First-principles data

crystal, symmetry, functional, result
Ga2Pt2YSr, #164, r2SCAN, "ε″ (interband, 3 eV) 8.4; ε″ (interband, 5 eV) 6.3"
PdNi4La2Sb3, #115, r2SCAN, 450 nm reflectance 41 %; 550 nm reflectance 45 %; 633 nm reflectance 46 %; 650 nm reflectance 47 %
SnInCo2O6, #146, r2SCAN+U, "B/G ratio 2.29; longitudinal wave velocity 6.47 km/s; transverse speed of sound 3.40 km/s; average sound velocity 3.80 km/s; Debye temperature 511 K; κph,min 1.5 W/m-K"
KNbF6, P42/mcm, HSE06, computed minimum vertical gap between the valence and conduction bands 7.61 eV; computed Eg^SOC 7.56 eV